Computed values

amorphous In-Ga oxide (In:Ga = 1:2), O atom (bonded to 1 In and 2 Ga at 1.82 to 2.33 Å), defect-free, quenched sample 8 | LAK on r2SCAN geometries (remark: such values missed their lab check; a learned potential made the glass) | ¹⁷O NMR quadrupolar coupling parameter C_Q 5.73 MHz
non-crystalline In–Ga–Zn oxide with [In]:[Ga]:[Zn] = 2:3:1, O atom (bonded to 2 In and 1 Ga; 3.46 Å from the defect) at interstitial H (charge +1; as a hydroxyl; nearest metals Zn at 2.5 Å, Ga at 2.6 Å, In at 2.6 Å, In at 2.7 Å and In at 2.7 Å) | LAK on r2SCAN geometries (remark: such values missed their lab check; a learned potential made the glass) | ¹⁷O NMR quadrupolar coupling parameter C_Q 5.99 MHz